DFT results

We ran r²SCAN+rVV10//rev-vdW-DF2 on the reaction MoH2Cp2* → MoH2(Cp)* + (Cp)* on Mo(321) (remark: the same calculation in rev-vdW-DF2 missed its lab check; the saddle has no imaginary mode on a rigid slab; it probably has a faster way to split) and found that its activation barrier from the adsorbed reactant is 0.00 eV and its energy of the transition state relative to the gas-phase reactant is -5.06 eV.

We ran rev-vdW-DF2 on cyclo[C(C(CH2)2)CHCHC(CH3)CHCH](ads) → cyclo[C(C(CH2)2)CCHC(CH3)CHCH](ads) + H(ads) on Ru(10-15) (remark: this method missed its lab check) and found that its activation barrier from the adsorbed reactant is 0.61 eV.

When the reaction Rh(EtCp)* → Rh(cyclo[C(CHCH3)CHCHCHCH])* + H* on Rh(111) precovered with 4.0 N per nm² (1.01 nm² cell) is calculated with r²SCAN+rVV10//rev-vdW-DF2 (remark: the same calculation in rev-vdW-DF2 missed its lab check on clean surfaces' barriers; the slab's lower magnetic state isn't used), the activation barrier from the adsorbed reactant is 0.99 eV and the reverse activation barrier from the separately adsorbed products is 0.69 eV.